Computed values

Calculations on LiScSn2 [#123] with r²SCAN yield a magnetization M of 0.00 Bohr magnetons per atom.